adsorbate-free Mo(110), reaction TaCl5 → TaCl4* + Cl* (dissociative adsorption), in-plane supercell area 1.12 nm² by rev-vdW-DF2//r²SCAN+rVV10 (remark: not checked against measurements; other bonds change too) → reaction energy from separated reactants to product -4.91 eV
SiOCH model surface of methylated a-SiO2 (2.8 Si-CH3/nm², 1.4 OH/nm²), reaction Ru(cymene)(chd) → Ru(cymene)* + chd (Ru(cymene)(chd) = (1,3-cyclohexadiene)(p-cymene)ruthenium), in-plane cell area 1.45 nm² by HSE06-D3(BJ)//r²SCAN+rVV10 (remark: not checked against measurements; one patch of a glass that a learned potential made; the slab may have a lower form) → overall energy change of reaction from isolated reactants to isolated products 2.84 eV
elementary step AlF2* + * → AlF* + F* on Al3Ta(110) with Al termination by optB88-vdW//rev-vdW-DF2 (remark: this method puts whole depositions too far uphill) → ΔE_rxn (species adsorbed separately) 0.71 eV
otherwise H-covered Si0.75Ge0.25(001)-2×1, strained to the lattice of Si (−1.0%), reaction Cl* + H* → HCl(g) (recombinative desorption) at neighbouring atoms of two dimers in one row (Si-Cl and Si-H), 2.36 nm² cell by HSE06-D3(BJ)//r²SCAN+rVV10 (remark: not checked against measurements; one random arrangement of the alloy) → E_rxn to fully separated products 3.20 eV